compound	space group	system	functional	remark	result
orthorhombic AuLiS	Cmcm, #63	-	DFT (LDA)	-	bulk modulus K 35 GPa
hexagonal HfSiC₂	P6₃mc, #186	-	DFT-r2SCAN	without LO-TO splitting	highest Γ-point phonon frequency 860 cm^-1
rhombohedral ordered In₀.₄Ga₀.₂Al₀.₄Sb	R3m, #160	at 0.5 GPa	GAM	-	cell volume per atom 33.5 A^3/atom
orthorhombic CdBe₃Se₂Te₂	Fmm2, #42	-	DFT-PBEsol	-	bulk modulus K 62 GPa
tetragonal PtCuFe₂	P4/mmm, #123	-	r2SCAN+rVV10	-	density of states within about 0.4 eV of the Fermi energy 0.513 states/eV per atom; degree of spin polarisation around EF -59.30 %; largest on-site spin moment 3.110 μB
CaCu2SiS4	I-42m	+1.6% uniaxial strain along [100]	r2SCAN+D3(BJ)	-	calculated band gap 2.00 eV
tetragonal PdVTi₂	P4₂/mmc, #131	-	WC	-	density of states within about 0.2 eV of the Fermi energy 1.032 states/eV per atom
rhombohedral ordered CaMg₁.₅Zn₀.₅	R3̄m, #166	-	OFR2	-	density of states within about 0.2 eV of the Fermi energy 0.646 states/eV per atom
rhombohedral GaAl₃InCuSe₈	R3m, #160	-	DFT-r2SCAN	-	ρ_calc 5.185 g/cm3; average nearest-neighbour interatomic distance 2.515 Å; a-axis lattice constant 7.575 Å; length of lattice vector c 18.58 Å; mean distance between the selenium site and the 4 closest atoms 2.562 Å
hexagonal MgYB₄	P6/mmm, #191	periodic 1/1 multilayer	DFT-PBEsol	-	cell volume per atom 10.6 A^3/atom
monoclinic ordered Cs₁.₅Rb₀.₅AuP	Pm, #6	biaxial ε∥ = -1.5%, (001) plane	r2SCAN+SOC	-	calculated minimum vertical band gap 0.967 eV
monoclinic TeSe₂	C2, #5	under uniaxial strain of -0.8% in the [010] direction	optB86b-vdW	doubtful: it relaxed to a cell whose proportions differ from the given one's by over 8%	E_strain 0.173 meV atom⁻¹; uniaxial normal stress (compression negative) -0.211 GPa